formula, space group, theory, remark, result
monoclinic Ba2 O2 Sb2 Se3, C2/m, HSE06+SOC, -, carrier concentration n = p in the undoped material at 900 K 2.4e+16 cm^-3
vacancy-ordered double perovskite Rb2SnBr6, Fm-3m, r2SCAN+SOC, -, carrier concentration n = p in the undoped material at 900 K 9.9e+15 cm^-3
orthorhombic Bi1 O3 Rh1, Pnma, HSE06+SOC, -, carrier concentration n = p in the undoped material at 900 K 1.9e+16 cm^-3
rock salt PbTe, Fm-3m, r2SCAN+SOC, "The undoped crystal's own electrons and holes change the coefficient by 10 μV/K or more up to 10¹⁸ per cm³ at 300 K, up to 10¹⁹ at 600 K and up to 10²⁰ at 900 K, and the second set's often at heavier doping and lower temperature too. Those values hang on the gap, and on giving electrons and holes the same relaxation time. r2SCAN usually makes a gap too narrow. HSE06 gives these bands a gap of 0.20 eV", carrier concentration n = p in the undoped material at 300 K 2e+17 cm^-3; carrier concentration n = p in the undoped material at 600 K 3.1e+18 cm^-3; carrier concentration n = p in the undoped material at 900 K 1.4e+19 cm^-3
orthorhombic As2 Cs2 Sn1, Ibam, HSE06+SOC, -, carrier concentration n = p in the undoped material at 900 K 5.7e+15 cm^-3
BiCuSnS4, Imma, HSE06+SOC, -, carrier concentration n = p in the undoped material at 300 K 5.7e+16 cm^-3; carrier concentration n = p in the undoped material at 600 K 2.9e+18 cm^-3; carrier concentration n = p in the undoped material at 900 K 1.5e+19 cm^-3
hexagonal Be1 Si1 Zr1, P6_3/mmc, r2SCAN+SOC, "The undoped crystal's own electrons and holes change the coefficient by 10 μV/K or more up to 10²¹ per cm³ at 300 K, up to 10²¹ at 600 K and up to 10²¹ at 900 K, and the second set's often at heavier doping and lower temperature too. Those values, of which some even have their sign reversed, hang on the overlap, and on giving electrons and holes the same relaxation time. HSE06 gives these bands no gap", carrier concentration n = p in the undoped material at 300 K 3.7e+20 cm^-3; carrier concentration n = p in the undoped material at 600 K 4.8e+20 cm^-3; carrier concentration n = p in the undoped material at 900 K 6.3e+20 cm^-3
wurtz-stannite Ag2CdSnS4, -, HSE06+SOC, -, carrier concentration n = p in the undoped material at 900 K 5.6e+15 cm^-3
orthorhombic Ag2SO4, Fddd, r2SCAN+SOC, -, carrier concentration n = p in the undoped material at 900 K 5.5e+15 cm^-3
defect chalcopyrite HgGa2Se4, -, r2SCAN+SOC, -, carrier concentration n = p in the undoped material at 900 K 7.7e+15 cm^-3
beta-HfNI, -, HSE06+SOC, -, carrier concentration n = p in the undoped material at 900 K 3.5e+16 cm^-3
tetragonal As2 Cu1 Ga3 Se2, P-4m2, r2SCAN+SOC, "The undoped crystal's own electrons and holes change the coefficient by 10 μV/K or more up to 10¹⁹ per cm³ at 600 K and up to 10²⁰ at 900 K, and the second set's often at heavier doping and lower temperature too. Those values, of which some even have their sign reversed, hang on the gap, and on giving electrons and holes the same relaxation time. r2SCAN usually makes a gap too narrow. HSE06 gives these bands a gap of 0.91 eV", carrier concentration n = p in the undoped material at 300 K 1.4e+16 cm^-3; carrier concentration n = p in the undoped material at 600 K 7.2e+17 cm^-3; carrier concentration n = p in the undoped material at 900 K 4e+18 cm^-3
orthorhombic Ge1 S2 Sn1, Pmc2_1, r2SCAN+SOC, "The undoped crystal's own electrons and holes change the coefficient by 10 μV/K or more up to 10¹⁸ per cm³ at 900 K, and the second set's often at heavier doping and lower temperature too. Those values hang on the gap, and on giving electrons and holes the same relaxation time. r2SCAN usually makes a gap too narrow. HSE06 gives these bands a gap of 1.28 eV", carrier concentration n = p in the undoped material at 600 K 1.7e+15 cm^-3; carrier concentration n = p in the undoped material at 900 K 1.3e+17 cm^-3
orthorhombic B2 Ca1 Rh2, Fddd, r2SCAN+SOC, "The undoped crystal's own electrons and holes change the coefficient by 10 μV/K or more up to 10²¹ per cm³ at 300 K, up to 10²¹ at 600 K and up to 10²¹ at 900 K, and the second set's often at heavier doping and lower temperature too. Those values hang on the overlap, and on giving electrons and holes the same relaxation time. r2SCAN can close a real gap. HSE06 gives these bands no gap", carrier concentration n = p in the undoped material at 300 K 8.4e+20 cm^-3; carrier concentration n = p in the undoped material at 600 K 9.2e+20 cm^-3; carrier concentration n = p in the undoped material at 900 K 1.1e+21 cm^-3
CuInP2Se6, P-31c, r2SCAN+SOC, "The undoped crystal's own electrons and holes change the coefficient by 10 μV/K or more up to 10¹⁹ per cm³ at 600 K and up to 10²⁰ at 900 K, and the second set's often at heavier doping and lower temperature too. Those values, of which some even have their sign reversed, hang on the gap, and on giving electrons and holes the same relaxation time. r2SCAN usually makes a gap too narrow. HSE06 gives these bands a gap of 1.22 eV", carrier concentration n = p in the undoped material at 300 K 8.4e+14 cm^-3; carrier concentration n = p in the undoped material at 600 K 5.1e+17 cm^-3; carrier concentration n = p in the undoped material at 900 K 5.9e+18 cm^-3
Cd4Te3Se, P-43m, HSE06+SOC, -, carrier concentration n = p in the undoped material at 600 K 1.4e+14 cm^-3; carrier concentration n = p in the undoped material at 900 K 1.2e+16 cm^-3